DFT results

a mean-field microkinetic model on rev-vdW-DF2 (worse than guessing on published processes) predicts that thermal ALD of TiSi2 on Si-terminated C54-TiSi2(111) from Ti(CH3CH(CH3)O)4, then SiH4, then H2 (doses: 10 Pa for 2 s then 100 Pa for 10 s then 100 Pa for 10 s, with 5 s purges) (remark: this model missed its lab check; the model has no sink for the precursor's carbon, so any that stays limits growth; saturation is unsure, as dense layers rebuild the surface; no growth of TiSi2, with solid SiC favoured; that may be false, as this functional puts deposition too far uphill; not yet steady) has a net Si deposition per ALD cycle at 100 °C of 0.0060 atoms/nm², a net Ti deposition per ALD cycle at 100 °C of 0.00 atoms/nm², a net Si deposition per ALD cycle at 200 °C of 0.0097 atoms/nm², a net Ti deposition per ALD cycle at 200 °C of 0.00 atoms/nm², a net Si deposition per ALD cycle at 300 °C of 0.0050 atoms/nm² and a net Ti deposition per ALD cycle at 300 °C of 0.00 atoms/nm². a mean-field microkinetic model on r2SCAN+rVV10//rev-vdW-DF2 (worse than guessing on published processes) predicts that thermal ALD of WSi<sub>2</sub> on Si-terminated tetragonal WSi<sub>2</sub>(112) using WCl<sub>6</sub> and then SiH<sub>3</sub>N(CH<sub>3</sub>)<sub>2</sub> (doses: 10 Pa for 2 s then 100 Pa for 10 s, with 5 s purges) (remark: this model missed its lab check; some by-products' volatility is assumed; saturation is unsure, as dense layers rebuild the surface; no growth of WSi2; that may be false, as this functional puts deposition too far uphill) has a net Si deposition per ALD cycle at 200 °C of 0.00 atoms/nm² and a net W deposition per ALD cycle at 200 °C of 0.00 atoms/nm².